First-principles data

At the PET-OMat-S (machine-learned potential) level, BaSr2CaSeS3 (Pm) shows an energy of formation of -2.06 eV per atom.

According to HSE03, Cd2Be2SeTe3 (P3m1) has a calculated smallest direct gap of 1.350 eV.

At the SevenNet-0 (machine-learned potential) level, CuNiIr (I4mm, tetragonal) shows a bulk modulus of 264 GPa.

According to r2SCAN+rVV10, CoHf5 (P4/mmm, tetragonal) has a volume of 19.7 Å³ per atom.